{"compound": "Al3Sn2F17", "space_group": "Cm", "method": "r2SCAN meta-GGA", "mean voltage with Li down to 1.5 V [V]": 3.15, "capacity for Li down to 1.5 V [mAh/g]": 334, "change of volume with Li down to 1.5 V [%]": 17}
{"compound": "Hf2GaO4", "space_group": "#166", "method": "r2SCAN meta-GGA", "net magnetic moment [μB/atom]": 0.0}
{"compound": "cubic BaF2", "experimental value": "smallest direct gap 11.0 eV (fluorite, single crystal, Γ15-Γ1 interband transition, above exciton peak, reflection spectra)", "method": "HSE06 hybrid DFT", "computed least direct gap [eV]": 8.87}
{"compound": "Cu3Na2O4", "space_group": "#12", "method": "r2SCAN+U", "shear modulus [GPa]": 35, "Young's modulus [GPa]": 93}